Simulation summary

At the transition-state theory on r2SCAN+rVV10 level, the reaction O-H* + Hf(NMe2)4 → O-Hf(NMe2)3* + HNMe2 (Hf(NMe2)4 = tetrakis(dimethylamido)hafnium) at a full inhibitor layer of butanoic acid (bound by nPrCOOH + OH* → C4H7O2* + H2O; 5.0 per nm²), less one molecule per cell, on amorphous HfO2 with 6.7×10¹⁴ OH/cm² (lateral cell area 1.19 nm², under 10 Pa of gas) (remark: not checked against measurements; a surface atom is drawn up, over an unknown barrier; an unconfirmed saddle; one patch of a glass that a learned potential made; the top may be a constrained point on the way into the layer; with estimated vibrations) shows a log10 of the site-normalised net rate (s⁻¹) at 150 °C, parallel reactions not considered of -11.2, a log10 of the site-normalised net rate (s⁻¹) at 250 °C, parallel reactions not considered of -10.2 and a log10 of the site-normalised net rate (s⁻¹) at 350 °C, parallel reactions not considered of -9.5. At the transition-state theory on r2SCAN+rVV10 level, the reaction Y(MeCp)3 → C18H20Y* + H* (by C-H scission; Y(MeCp)3 = tris(methylcyclopentadienyl)yttrium) at a full inhibitor layer of (dimethylamino)trimethylsilane (bound by SiMe3(NMe2) → SiC5H14N* + ½ H2; 2.0 per nm²), less one molecule per cell, on clean W(110) surface (lateral cell area 1.48 nm², under 10 Pa of gas) (remark: not checked against measurements; assumes that the H is carried off; with estimated vibrations) shows a log10 of the site-normalised net rate (s⁻¹) at 150 °C, parallel reactions not considered of -0.2, a log10 of the site-normalised net rate (s⁻¹) at 250 °C, parallel reactions not considered of 2.3 and a log10 of the site-normalised net rate (s⁻¹) at 350 °C, parallel reactions not considered of 3.8.